First-principles data

Q: What does r2SCAN+rVV10 give for I41md TaP(101) on Pnnm Bi2O2S(110)?
A: The minimum atom–atom distance between film and substrate is 1.85 Å and the interfacial dipole is 0.834 eV.

Q: What does r2SCAN+rVV10 give for tetragonal Zr3Si (100) on a fcc Au (100) substrate?
A: The work of separation W_sep is 3.65 J/m^2, the minimum atom–atom distance between film and substrate is 2.45 Å and the contact potential difference (CPD) is -1.43 eV.

Task: estimate the r2SCAN+rVV10 with HSE06 band edges result for a cubic Mg2Sn (111)/cubic InP (100) stack, fit 4.
Answer: valence band step from the substrate to the film 0.939 eV and conduction band step from the substrate to the film -0.401 eV

Task: estimate the r2SCAN+rVV10 with HSE06 band edges result for a tetragonal NaMgAs (001)/tetragonal LaOCl (001) stack.
Answer: valence band step from the substrate to the film 4.41 eV and conduction band step from the substrate to the film 0.563 eV

Q: What does r2SCAN+rVV10 give for 1L-PtTe2 supported on Sc (10-10) (remark: the sheet didn't stay whole)?
A: The ideal work of separation (unrelaxed) is 3.77 J/m^2, the interfacial separation d_int is 1.56 Å, the WF of the contact is 3.66 eV and the E_vac(with sheet) − E_vac(without sheet) is 1.25 eV.

Task: estimate the r2SCAN+rVV10 result for chalcopyrite AgGaTe2 (101) on an orthorhombic CaSO4 (100) substrate.
Answer: work of separation W_sep 0.189 J/m^2, minimum atom–atom distance between film and substrate 2.58 Å and interfacial dipole 0.171 eV

Task: estimate the r2SCAN+rVV10 result for cubic TaN (100) on an anti-Ruddlesden–Popper Ca4Bi2O (001) substrate.
Answer: minimum atom–atom distance between film and substrate 2.43 Å and interfacial dipole 0.622 eV

Task: estimate the r2SCAN+rVV10 with HSE06 band edges result for an anti-PbCl2-type Cs2S (100)/cubic GaP (100) stack.
Answer: valence band step from the substrate to the film -0.693 eV and conduction band step from the substrate to the film 0.312 eV

Task: estimate the HSE06 + spin-orbit coupling result for a MgSe/MgS0.75Se0.0625Te0.1875 heterostructure, (001) orientation, at the in-plane lattice constant of MgS0.75Se0.0625Te0.1875.
Answer: conduction band step from the first layer to the second layer 0.0883 eV, valence band step from the second layer to the first layer -0.297 eV, computed E_g(first layer) 3.54 eV and computed E_g(second layer) 3.33 eV

Task: estimate the r2SCAN+rVV10 result for Fm-3m Cu(111) on P42/mnm MgF2(110) (remark: this method failed a lab check: work of separation).
Answer: work of separation W_sep 0.558 J/m^2

Q: What does r2SCAN+rVV10 give for P4/nmm LaOBr(001) on Pm-3m BaSnO3(100)?
A: The work of separation W_sep is 0.453 J/m^2, the minimum atom–atom distance between film and substrate is 2.90 Å and the interfacial dipole is -1.10 eV.

Task: estimate the r2SCAN+rVV10 result for I-42d ZnSnP2(100) on P4/nmm BaHfN2(001).
Answer: work of separation W_sep 1.18 J/m^2, minimum atom–atom distance between film and substrate 1.69 Å and interfacial dipole 3.43 eV